Computed values

At the r2SCAN meta-GGA level, an O atom (bonded to 1 In, 1 Ga and 1 Zn; 3.22 Å from the defect) at an O vacancy holding one H (charge -1; as H on metal; the missing O was bonded to 1 In and 2 Ga; nearest metals Ga at 1.9 Å, Ga at 1.9 Å, Zn at 3.0 Å, Ga at 3.1 Å and Ga at 3.2 Å) in amorphous InGaZnO_x (In/Ga/Zn molar ratio 1/2/1) (remark: such values missed their lab check; a learned potential made the glass; it may ionize in a larger cell; metals trap two of the electrons, and in HSE06 such forms are almost never as stable as charge +1; includes a lasting rearrangement of the glass) shows a ¹⁷O quadrupolar coupling constant C_Q of 6.37 MHz and an asymmetry parameter η of the electric field gradient tensor of 0.33.
According to HSE06 on r²SCAN geometries, an O atom (bonded to 4 In; 3.82 Å from the defect) at interstitial H (charge +1; as a hydroxyl; nearest metals In at 2.6 Å, In at 2.6 Å, In at 2.9 Å, In at 3.4 Å and In at 3.5 Å) in amorphous indium-zinc oxide (2:1 In:Zn) (remark: such values missed their lab check; a learned potential made the glass) has a ¹⁷O quadrupolar coupling constant C_Q of -2.04 MHz.
According to r2SCAN meta-GGA, an O atom (bonded to 1 In and 3 Zn at 1.89 to 2.11 Å) in amorphous In-Ga-Zn oxide (In:Ga:Zn = 2:1:3) (defect-free, quenched sample 4) (remark: such values missed their lab check; a learned potential made the glass) has a ¹⁷O quadrupolar coupling constant C_Q of 2.31 MHz and an asymmetry parameter η of the electric field gradient tensor of 0.69.
At the r2SCAN meta-GGA level, an O atom (bonded to 4 In; 2.62 Å from the defect) at an O vacancy holding one H (charge +1; as H on metal; the missing O was bonded to 4 In; nearest metals In at 2.0 Å, In at 2.3 Å, In at 2.4 Å, In at 2.5 Å and In at 3.3 Å) in amorphous indium-gallium oxide (2:1 In:Ga) (remark: such values missed their lab check; a learned potential made the glass; includes a lasting rearrangement of the glass) shows a ¹⁷O quadrupolar coupling constant C_Q of 1.92 MHz and an asymmetry parameter η of the electric field gradient tensor of 0.60.
At the r2SCAN meta-GGA level, an O atom (bonded to 2 In and 2 Zn; 3.04 Å from the defect) at an O vacancy (charge 0; the missing O was bonded to 4 Zn; nearest metals Zn at 1.6 Å, Zn at 1.7 Å, Zn at 1.8 Å, Zn at 2.0 Å and Zn at 3.4 Å) in amorphous indium-zinc oxide (1:5 In:Zn) (remark: such values missed their lab check; a learned potential made the glass) shows a ¹⁷O quadrupolar coupling constant C_Q of 2.51 MHz and an asymmetry parameter η of the electric field gradient tensor of 0.55.
At the LAK on r²SCAN geometries level, an O atom (bonded to 3 Ga; 2.72 Å from the defect) at an O vacancy (charge 0; the missing O was bonded to 3 Ga; nearest metals Ga at 1.5 Å, Ga at 1.7 Å, Ga at 2.9 Å, Ga at 3.0 Å and Zn at 3.5 Å) in amorphous gallium-zinc oxide (5:1 Ga:Zn) (remark: such values missed their lab check; a learned potential made the glass) shows a ¹⁷O quadrupolar coupling constant C_Q of 5.98 MHz.
At the HSE06 on r²SCAN geometries level, an O atom (bonded to 3 In; 3.97 Å from the defect) at interstitial H (charge -1; as H on metal; nearest metals In at 1.9 Å, In at 2.2 Å, In at 2.7 Å, In at 2.8 Å and Ga at 2.9 Å) in amorphous In-Ga-Zn oxide (In:Ga:Zn = 3:2:1) (remark: such values missed their lab check; a learned potential made the glass; usually not the lowest form at this charge) shows a ¹⁷O quadrupolar coupling constant C_Q of 4.67 MHz.
At the HSE06 on r²SCAN geometries level, an O atom (bonded to 3 Ga; 2.53 Å from the defect) at an O vacancy holding one H (charge -1; as H on metal; the missing O was bonded to 3 Ga; nearest metals Ga at 1.4 Å, Ga at 1.9 Å, Ga at 2.0 Å, Ga at 3.2 Å and Ga at 3.5 Å) in amorphous indium-gallium oxide (1:5 In:Ga) (remark: such values missed their lab check; a learned potential made the glass; metals trap two of the electrons, and in HSE06 such forms are almost never as stable as charge +1) shows a ¹⁷O quadrupolar coupling constant C_Q of 3.68 MHz.
According to HSE06 on r²SCAN geometries, an O atom (bonded to 3 In and 1 Zn; 2.85 Å from the defect) at interstitial H (charge -1; as a hydroxyl; nearest metals In at 2.4 Å, Zn at 2.5 Å, In at 2.7 Å, In at 2.9 Å and In at 2.9 Å) in amorphous In-Zn oxide (In:Zn = 5:1) (remark: such values missed their lab check; a learned potential made the glass; it may ionize in a larger cell; metals trap two of the electrons, and in HSE06 such forms are almost never as stable as charge +1) has a ¹⁷O quadrupolar coupling constant C_Q of 2.95 MHz.
According to HSE06 on r²SCAN geometries, an O atom (bonded to 3 Ga; 3.10 Å from the defect) at an O vacancy (charge +2; the missing O was bonded to 3 Ga; nearest metals Ga at 1.9 Å, Ga at 1.9 Å, Ga at 2.0 Å, Ga at 3.1 Å and Ga at 3.2 Å) in Ga2O3 (amorphous) (remark: such values missed their lab check; a learned potential made the glass) has a ¹⁷O quadrupolar coupling constant C_Q of 6.71 MHz.
According to r2SCAN meta-GGA, an O atom (bonded to 4 In; 3.38 Å from the defect) at an O vacancy with one H 2.3 Å away (charge -1; as H on metal; the missing O was bonded to 3 In; the metals nearest to the vacant site are In at 1.3 Å, In at 2.0 Å, In at 2.5 Å, In at 3.7 Å and In at 3.8 Å) in amorphous indium-gallium oxide (3:1 In:Ga) (remark: such values missed their lab check; a learned potential made the glass; the structure isn't a minimum in HSE06; it may ionize in a larger cell; metals trap two of the electrons, and in HSE06 such forms are almost never as stable as charge +1) has a ¹⁷O quadrupolar coupling constant C_Q of 1.22 MHz and an asymmetry parameter η of the electric field gradient tensor of 0.87.
At the LAK on r²SCAN geometries level, an O atom (bonded to 4 In; 2.56 Å from the defect) at an O vacancy with one H 2.8 Å away (charge -1; as H on metal; the missing O was bonded to 4 In; the metals nearest to the vacant site are In at 1.8 Å, In at 2.1 Å, In at 2.1 Å, In at 2.6 Å and In at 3.7 Å) in In2O3 (amorphous) (remark: such values missed their lab check; a learned potential made the glass; it may ionize in a larger cell; metals trap two of the electrons, and in HSE06 such forms are almost never as stable as charge +1) shows a ¹⁷O quadrupolar coupling constant C_Q of -3.18 MHz.
At the HSE06 on r²SCAN geometries level, an O atom (bonded to 1 Ga and 3 Zn at 1.83 to 2.04 Å) in amorphous Ga-Zn oxide (Ga:Zn = 1:5) (defect-free, quenched sample 6) (remark: such values missed their lab check; a learned potential made the glass) shows a ¹⁷O quadrupolar coupling constant C_Q of 2.83 MHz.
At the r2SCAN meta-GGA level, an O atom (bonded to 3 Ga at 1.87 to 1.92 Å) (the higher in coupling of 2 such) in amorphous gallium-zinc oxide (2:1 Ga:Zn) (melt-quench model no. 7, without defects) (remark: such values missed their lab check; a learned potential made the glass) shows a ¹⁷O quadrupolar coupling constant C_Q of 5.93 MHz and an asymmetry parameter η of the electric field gradient tensor of 0.27.
At the HSE06 on r²SCAN geometries level, an O atom (bonded to 3 In and 1 Ga at 1.85 to 2.42 Å) in amorphous indium-gallium oxide (1:1 In:Ga) (melt-quench model no. 5, without defects) (remark: such values missed their lab check; a learned potential made the glass) shows a ¹⁷O quadrupolar coupling constant C_Q of -2.28 MHz.
At the r2SCAN meta-GGA level, an O atom (bonded to 3 Ga; 3.54 Å from the defect) at an O vacancy (charge +2; the missing O was bonded to 2 Ga and 1 Zn; nearest metals Zn at 2.1 Å, Ga at 2.1 Å, Ga at 2.5 Å, Ga at 3.1 Å and Ga at 3.7 Å) in amorphous Ga-Zn oxide (Ga:Zn = 1:1) (remark: such values missed their lab check; a learned potential made the glass; includes a lasting rearrangement of the glass) shows a ¹⁷O quadrupolar coupling constant C_Q of 4.25 MHz and an asymmetry parameter η of the electric field gradient tensor of 0.51.
At the r2SCAN meta-GGA level, an O atom (bonded to 4 Zn; 2.90 Å from the defect) at an O vacancy holding one H (charge +1; as H on metal; the missing O was bonded to 1 Ga and 3 Zn; nearest metals Ga at 1.8 Å, Zn at 2.3 Å, Zn at 2.4 Å, Zn at 2.5 Å and Zn at 3.6 Å) in amorphous gallium-zinc oxide (1:2 Ga:Zn) (remark: such values missed their lab check; a learned potential made the glass) shows a ¹⁷O quadrupolar coupling constant C_Q of -1.54 MHz and an asymmetry parameter η of the electric field gradient tensor of 0.81.
According to LAK on r²SCAN geometries, an O atom (bonded to 2 In and 2 Ga; to 1 In and 2 Ga without the defect; 2.42 Å from the defect) at an O vacancy with one H 5.5 Å away (charge +1; as H on metal; the missing O was bonded to 1 In and 2 Ga; the metals nearest to the vacant site are Ga at 1.8 Å, Ga at 2.1 Å, In at 2.3 Å, Ga at 2.8 Å and Ga at 3.3 Å) in amorphous In-Ga-Zn oxide (In:Ga:Zn = 2:3:1) (remark: such values missed their lab check; a learned potential made the glass) has a ¹⁷O quadrupolar coupling constant C_Q of 3.58 MHz.
At the HSE06 on r²SCAN geometries level, an O atom (bonded to 4 Zn; 2.82 Å from the defect) (the lower in coupling of 2 such) at interstitial H (charge -1; as H on metal; nearest metals Zn at 1.8 Å, In at 2.0 Å, Zn at 2.8 Å, Zn at 3.0 Å and In at 3.0 Å) in amorphous In-Zn oxide (In:Zn = 1:2) (remark: such values missed their lab check; a learned potential made the glass; usually not the lowest form at this charge) shows a ¹⁷O quadrupolar coupling constant C_Q of -2.76 MHz.
At the r2SCAN meta-GGA level, an O atom (bonded to 2 In and 1 Ga; 3.64 Å from the defect) at an O vacancy (charge 0; the missing O was bonded to 4 In; nearest metals In at 1.9 Å, In at 2.2 Å, In at 2.3 Å, In at 2.7 Å and In at 3.9 Å) in amorphous InGaZnO_x (In/Ga/Zn molar ratio 4/1/1) (remark: such values missed their lab check; a learned potential made the glass) shows a ¹⁷O quadrupolar coupling constant C_Q of 6.06 MHz and an asymmetry parameter η of the electric field gradient tensor of 0.51.
According to r2SCAN meta-GGA, an O atom (bonded to 1 Ga and 2 Zn; 2.55 Å from the defect) at interstitial H (charge +1; as a hydroxyl; nearest metals In at 2.7 Å, In at 2.8 Å, Zn at 2.9 Å, Zn at 2.9 Å and Ga at 3.1 Å) in amorphous InGaZnO_x (In/Ga/Zn molar ratio 1/1/2) (remark: such values missed their lab check; a learned potential made the glass) has a ¹⁷O quadrupolar coupling constant C_Q of 5.18 MHz and an asymmetry parameter η of the electric field gradient tensor of 0.26.
According to HSE06 on r²SCAN geometries, an O atom (bonded to 2 In and 1 Ga; 3.23 Å from the defect) at an O vacancy (charge +2; the missing O was bonded to 2 In and 2 Zn; nearest metals Zn at 1.8 Å, Zn at 2.0 Å, In at 2.4 Å, In at 2.4 Å and Ga at 3.1 Å) in amorphous InGaZnO_x (In/Ga/Zn molar ratio 5/1/3) (remark: such values missed their lab check; a learned potential made the glass; includes a lasting rearrangement of the glass) has a ¹⁷O quadrupolar coupling constant C_Q of 4.69 MHz.
According to HSE06 on r²SCAN geometries, an O atom (bonded to 1 In and 2 Ga; 3.44 Å from the defect) at interstitial H (charge +1; as a hydroxyl; nearest metals Ga at 2.4 Å, Ga at 2.4 Å, Ga at 3.0 Å, Ga at 3.1 Å and In at 3.4 Å) in amorphous indium-gallium oxide (1:2 In:Ga) (remark: such values missed their lab check; a learned potential made the glass) has a ¹⁷O quadrupolar coupling constant C_Q of -5.26 MHz.
According to r2SCAN meta-GGA, an O atom (bonded to 1 In and 3 Zn; 3.75 Å from the defect) at interstitial H (charge +1; as a hydroxyl; nearest metals Zn at 2.5 Å, Zn at 2.6 Å, Zn at 2.6 Å, In at 2.6 Å and In at 2.8 Å) in amorphous indium-zinc oxide (1:1 In:Zn) (remark: such values missed their lab check; a learned potential made the glass; the sign means little, as η is near 1) has a ¹⁷O quadrupolar coupling constant C_Q of -1.74 MHz and an asymmetry parameter η of the electric field gradient tensor of 0.99.
At the r2SCAN meta-GGA level, an O atom (bonded to 1 In and 3 Zn at 1.94 to 2.16 Å) in amorphous InGaZnO_x (In/Ga/Zn molar ratio 1/1/4) (melt-quench model no. 5, without defects) (remark: such values missed their lab check; a learned potential made the glass) shows a ¹⁷O quadrupolar coupling constant C_Q of 1.42 MHz and an asymmetry parameter η of the electric field gradient tensor of 0.84.
At the LAK on r²SCAN geometries level, an O atom (bonded to 2 Ga and 2 Zn; 2.87 Å from the defect) at interstitial H (charge +1; as a hydroxyl; nearest metals Ga at 2.3 Å, Zn at 2.4 Å, Zn at 2.4 Å, Ga at 2.7 Å and Ga at 3.0 Å) in amorphous InGaZnO_x (In/Ga/Zn molar ratio 1/4/1) (remark: such values missed their lab check; a learned potential made the glass) shows a ¹⁷O quadrupolar coupling constant C_Q of 4.10 MHz.
At the HSE06 on r²SCAN geometries level, an O atom (bonded to 1 Ga and 2 Zn at 1.83 to 2.02 Å) in amorphous InGaZnO_x (In/Ga/Zn molar ratio 1/3/6) (melt-quench model no. 6, without defects) (remark: such values missed their lab check; a learned potential made the glass) shows a ¹⁷O quadrupolar coupling constant C_Q of 5.15 MHz.
At the r2SCAN meta-GGA level, an O atom (bonded to 3 In and 1 Ga; 3.80 Å from the defect) at interstitial H (charge +1; as a hydroxyl; nearest metals In at 2.4 Å, Zn at 2.6 Å, In at 2.6 Å, In at 2.9 Å and Ga at 3.0 Å) in amorphous InGaZnO_x (In/Ga/Zn molar ratio 3/1/1) (remark: such values missed their lab check; a learned potential made the glass) shows a ¹⁷O quadrupolar coupling constant C_Q of -2.64 MHz and an asymmetry parameter η of the electric field gradient tensor of 0.31.
At the HSE06 on r²SCAN geometries level, an O atom (bonded to 1 Ga and 2 Zn; to 1 Ga and 3 Zn without the defect; 3.18 Å from the defect) at interstitial H (charge -1; as a hydroxyl; nearest metals Ga at 2.4 Å, Zn at 2.4 Å, In at 2.7 Å, Ga at 3.0 Å and Ga at 3.0 Å) in amorphous InGaZnO_x (In/Ga/Zn molar ratio 1/3/2) (remark: such values missed their lab check; a learned potential made the glass; metals trap two of the electrons, and in HSE06 such forms are almost never as stable as charge +1) shows a ¹⁷O quadrupolar coupling constant C_Q of 3.82 MHz.